Simulation summary

At the LDA level, V_{O} (q = 0) (site 3 of 3) in Fe4O3F5 (space group Amm2) (relative to the pure elements, supercell of 24 atoms) (remark: doubtful: it includes the strain energy of another functional's geometry) shows a formation energy of 3.94 eV.
According to PBE, Si_{N} (site 2 of 3) in YSc4N5 (space group R-3m) (substituted fraction x = 1/15) (remark: doubtful) has a total magnetic moment per cell of 0.224 μ_B and a maximum local spin moment of 0.052 μ_B.
According to PBE, the In2GaAsSb2 (11-20) surface (space group P3m1) (film thickness 6.7 Å) has an E_vac − E_VBM of 4.74 eV.
At the PBEsol level, CoMnCTe (space group Pmn2_1) shows a DOS near EF (about ±0.4 eV) of 0.618 states/eV per atom, a DOS spin polarization near EF of -12.02 % and a maximum local spin moment of 2.001 μ_B.
According to PBE+D3, Zn4TeS2Se (space group Pm) (remark: doubtful: it includes the strain energy of another functional's geometry) has a ΔEf of -0.67 eV atom⁻¹.
At the LDA level, Si5C (space group C2/m) shows a DOS near EF (about ±0.4 eV) of 0.112 states/eV per atom.
According to LDA, N_{O} in aluminum(III) oxide (space group R-3) (substituted fraction x = 1/24) has a total magnetic moment per cell of 1 μ_B and a maximum local spin moment of 0.265 μ_B.
At the r2SCAN level, Sc5AlN6 (space group P2/m) shows an a-axis length of 5.450 angstrom, a b of 3.140 angstrom, a unit-cell edge length c of 7.690 angstrom, a mass density of 4.237 g/cm³, an average nearest-neighbor distance ⟨dNN⟩ of 2.197 angstrom and a conventional-cell β of 90.25 °.
According to PBEsol, Ga_{Al} (q = 0) (site 2 of 2) in GaAl2N3 (space group Cmc2_1) (relative to the pure elements, supercell of 48 atoms) has a formation energy of 1.79 eV.
According to PBEsol, the (11-20) surface of InGaAlAs3 (space group P3m1) (8.2 Å film) has an E_vac − E_VBM of 5.11 eV.
At the rev-vdW-DF2 level, molybdite (molybdic anhydride) shows an orientationally averaged effective hole mass (harmonic average) of 1.665 mₑ.
According to PBE, the ordered W0.5Mo0.5Si2 (100) surface (space group C2/m) (film thickness 11.7 Å) has a DOS near EF (about ±0.2 eV) of 0.403 states/eV per atom.
According to WC, V_{Zn} (q = 0) (site 3 of 3) in Cd3Zn3S4Se2 (space group P3m1) (36-atom simulation cell) (remark: doubtful: the moment doesn't fit the electron count, so bands are partly filled on this k-mesh) has a total magnetic moment per cell of 1.105 μ_B and a maximum local spin moment of 0.134 μ_B.
According to SevenNet-0 (machine-learned potential), Sr_{K} in ordered Rb0.5K0.5Cl (space group P4/mmm) (substituted fraction x = 1/8) has a ΔE_sub of -1.56 eV.
According to AM05, a neutral Mg vacancy (next to 3 Se and 1 Te) in Mg6S2Se3Te (space group P3m1) (48-atom cell) (remark: doubtful) has a total magnetic moment per cell of 0.258 μ_B and a maximum local spin moment of 0.186 μ_B.
In the lab, Ba0.5Sr0.5TiO3 (alloy, Pm-3m) shows an optical gap of 3.2 eV (film, spin-coated at 8000 rpm on Si(100), annealed 850 C, reflectance Tauc plot). At the B3LYP level, V_{Ti} (q = 0) (site 2 of 2) in BST 50/50 (space group R3m) (30-atom simulation cell) (remark: doubtful: the moment doesn't fit the electron count, so bands are partly filled on this k-mesh) shows a theoretical largest energy gap near the Fermi level of 1.389 eV, a theoretical occupied-unoccupied gap of 0.000 eV, a total magnetic moment per cell of 1 μ_B and a maximum local spin moment of 0.898 μ_B.
In the lab, bulk Hf (hcp, P63/mmc) shows a band gap of 0 eV (a metal, no gap). According to r2SCAN, the (11-20) surface of hcp Hf (space group P63/mmc) (9.6 Å film) has a theoretical energy gap of 0.00 eV.
At the LDA level, Al substituting for Si in Ge3Si3N8 (space group R3) (1 in 6) shows a total magnetic moment per cell of 1 μ_B and a maximum local spin moment of 0.131 μ_B.
As measured, LiNbO3 (R3c) has an electron affinity of 1.5 eV. At the WC level, the ferroelectric lithium metaniobate (11-20) surface (film thickness 10.4 Å) shows an electron affinity of 3.59 eV.
According to vdW-DF-C09, PbSi3Sn4 (space group Cm) has an alloy formation enthalpy from the Cm parent compounds SiSn and PbSn of 62.13 meV atom⁻¹.
At the r2SCAN level, Mg_{Al} (site 2 of 4) in InGaAl2N4 (space group Cm) (substituted fraction x = 1/8) (remark: doubtful) shows a total magnetic moment per cell of 0.403 μ_B and a maximum local spin moment of 0.075 μ_B.
At the PBE level, LaScSb2O6 (space group R3m) shows a mean atomic volume of 18.4 A^3/atom.
According to r2SCAN+D3(BJ)-ATM, a neutral As-on-P antisite in InGaPAs (space group Pmm2) (32-atom cell, from the pure elements) (remark: doubtful: it includes the strain energy of another functional's geometry) has a formation energy of 0.02 eV.
According to HSE06@PBE, Sb6SSe2Te6 (space group Cm) has a theoretical energy gap of 0.45 eV.
According to PBEsol, Ba2Sn2HfZr3O12 (space group Cm) has a ΔEf of -2.98 eV atom⁻¹.
At the PBEsol level, the (010) surface of W2GeSi3 (space group Amm2) (9.2 Å film) (remark: doubtful: it includes the strain energy of another functional's geometry) shows an E_surf of 2.36 J m⁻².
At the LDA level, a (111) film of caesium hexachlorogermanate (~11 Å thick, outermost Cs replaced by Ag) shows an electron affinity of 6.01 eV.
According to PBE+D3(BJ), the zinc-blende indium mononitride (110) surface (film thickness 10.7 Å) has an E_vac − E_VBM of 5.19 eV.
At the PBEsol level, La2HgPbSi2 (space group Imm2) shows a DOS near EF (about ±0.2 eV) of 0.380 states/eV per atom.
At the PBE level, dipotassium monoxide (space group P-3) shows an electron band mass of 0.38 mₑ.
At the PET-OMat-S+D3(BJ) (machine-learned potential) level, Cl_{Se} in HfSn2S5Se (space group P3m1) (substituted fraction x = 1/4) shows a ΔE_sub of -1.07 eV.
At the PBEsol level, the Ga2AlP3 (11-20) surface (space group P3m1) (film thickness 7.8 Å) (remark: doubtful: it includes the strain energy of another functional's geometry) shows an E_surf of 0.90 J m⁻².